When a (11-20)-oriented surface of ErTlSe<sub>2</sub> in #166 (film thickness 4.1 Å) is calculated with HSE06, the largest spin moment on one atom is 2.973 μB. When Te substituting for Sb in Ga4P3Sb in Amm2 (1 in 4) is calculated with r²SCAN, the lattice constant a is 3.978 Å, the lattice constant b is 7.993 Å, the lattice constant c is 11.30 Å, the mean distance from the doped site to its 4 nearest neighbours is 2.657 Å and the change in volume per atom is 0.829 %. When the (001) surface of HfTaAg in P4/nmm (9.6 Å film) is calculated with MS-PBEl (remark: doubtful: it includes the strain energy of another functional's geometry), the surface energy is 3.41 J/m2. We ran WC on a (10-10)-cut slab of Cs<sub>2</sub>CaCdI<sub>6</sub> (thickness t ≈ 7 Å) and found that its ionization energy is 5.44 eV. We ran BEEF-vdW on the As<sub>S</sub> defect (next to 1 Hf and 2 Zr) in a sheet of HfZrTaS<sub>6</sub> (1 in every 18 substituted) and found that its substitution energy is 2.03 eV. We ran r2SCAN+rVV10 on the Au<sub>Ni</sub> defect (site 1 of 5) in CrFeNi<sub>14</sub> in #123 (1 in every 28 substituted) and found that its substitution energy is 0.50 eV. We ran r²SCAN on the (10-10) surface of CoPtF6 in R-3 (4.3 Å film) and found that its work function is 7.76 eV. When a (010)-oriented surface of ordered Hf<sub>0.5</sub>Zr<sub>1.5</sub>N in #38 (film thickness 11.4 Å) is calculated with HSEsol, the theoretical band gap is 0.00 eV. When the (010) surface of Ca2AgCu2 in C2/c (11.1 Å film) is calculated with HISS, the work function is 3.12 eV. When Co<sub>2</sub>Sb<sub>2</sub>TeS in #4 is calculated with PBEsol, the formation energy is -0.31 eV/atom. When the Nb<sub>W</sub> defect (next to 12 V and 2 W) in V<sub>13</sub>W<sub>3</sub> in #38 (1 in every 6 substituted) is calculated with PBEsol, the density of states within about 0.4 eV of the Fermi level is 1.402 states/eV per atom. When a neutral Hg-on-Zn antisite in CdHg2ZnTe4 in P-4m2 (32-atom cell, from the pure elements) is calculated with r2SCAN+rVV10, the formation energy is 0.70 eV.